{"formula": "amorphous InGaZnO4 of low density (4.75 g/cm³)", "case": "Zn atom (neighbours O at 1.94, 1.97 and 2.10 Å; nearest metal Ga at 2.76 Å; 4.22 Å from the defect) at an O vacancy holding one H (charge 0; as H on metal; the missing O was bonded to 3 In; nearest metals In at 2.2 Å, In at 2.3 Å, In at 2.4 Å, Zn at 3.2 Å and In at 3.7 Å)", "xc": "HSE06 on r2SCAN geometries", "remark": "a learned potential made the glass; it may ionize in a larger cell; this form is never the stable one in HSE06", "s-projected atomic spin population (PAW sphere) [electrons]": 0.108, "α minus β p-electron population in the atom's PAW sphere [electrons]": 0.068, "n_d↑ − n_d↓ in the atom's PAW sphere [electrons]": -0.003}